Simulation summary

r2SCAN gives RbFe(SO4)2 (P-3) a net magnetization of 0.0 μ_B/atom.
r2SCAN gives monoclinic Li4ZnIrO6 (C2) a net magnetization of 0.0 μ_B/atom.
HSE06 gives monoclinic Sr(NO2)2 (Cm) a net magnetization of 0.0 μ_B/atom.
r2SCAN predicts that monoclinic Be3Ga2B2S9 (Cc) has a net magnetization of 0.0 μ_B/atom.
r2SCAN gives monoclinic Gd3CuO6 (C2/m) a net magnetization of 0.0 μ_B/atom.
r2SCAN predicts that orthorhombic Tb2S3 (Cmcm) (remark: 4f moments left out) has a net magnetization of 0.0 μ_B/atom.
r2SCAN predicts that rhombohedral Sc4TaN5 (R-3m) has a net magnetization of 0.0 μ_B/atom.
r²SCAN+U+rVV10 gives brucite-type Mn(OH)2 a net magnetization of 0.0 μ_B/atom.
r2SCAN gives monoclinic Te3O7 (C2) a net magnetization of 0.0 μ_B/atom.
r2SCAN gives tetragonal NiBeSi (P4/nmm) a net magnetization of 0.0 μ_B/atom.
r2SCAN gives tetragonal MnGeTeO6 (P42nm) a net magnetization of 0.0 μ_B/atom.
r2SCAN predicts that orthorhombic PbOs2O6 (Pnma) has a net magnetization of 0.0 μ_B/atom.
r²SCAN+U predicts that orthorhombic Ca2CrVO6 (Ima2) has a net magnetization of 0.0 μ_B/atom.
HSE06 predicts that LuBi2O4I (P4/mmm) has a net magnetization of 0.0 μ_B/atom.
r²SCAN+U+rVV10 gives orthorhombic CsNiClF2 (Ama2) (remark: the magnetic order is undecided) a net magnetization of 0.4 μ_B/atom.
r²SCAN+rVV10 predicts that orthorhombic SrGeOS2 (P212121) has a net magnetization of 0.0 μ_B/atom.
PBE gives cubic IrB (Pm-3m) a net magnetization of 0.0 μ_B/atom.
PBE gives cubic SrRuP (P213) a net magnetization of 0.0 μ_B/atom.
r2SCAN predicts that trigonal LiGeReO6 (P312) has a net magnetization of 0.0 μ_B/atom.
r²SCAN+rVV10 predicts that monoclinic KH3PO4Cl (P21) has a net magnetization of 0.0 μ_B/atom.
r2SCAN predicts that NaNbF6 (R-3) has a net magnetization of 0.0 μ_B/atom.
rev-vdW-DF2 gives Cu2GeTe2 (R-3m) a net magnetization of 0.0 μ_B/atom.
PBE gives Rb3OCl (Pnma) a net magnetization of 0.0 μ_B/atom.
HSE06+D3 gives monoclinic PdTa2S6 (C2/m) a net magnetization of 0.0 μ_B/atom.
r2SCAN gives orthorhombic La2GaGe2 (Amm2) a net magnetization of 0.1 μ_B/atom.
r2SCAN gives trigonal Rb2KAu7 (P3m1) a net magnetization of 0.0 μ_B/atom.
r2SCAN gives triclinic Na2CuFe3O8 (P1) a net magnetization of 0.0 μ_B/atom.
r²SCAN+rVV10 predicts that FrCaI3 (Cmcm) has a net magnetization of 0.0 μ_B/atom.
r2SCAN gives CuAu7 (R3) a net magnetization of 0.0 μ_B/atom.
r2SCAN gives Ba2SrPb2O7 (Pca21) a net magnetization of 0.0 μ_B/atom.
PBE gives CaLu2Te4 (R-3m) a net magnetization of 0.0 μ_B/atom.
PBE predicts that hexagonal ordered Ba0.5Sr0.5Te (P63/mmc) has a net magnetization of 0.0 μ_B/atom.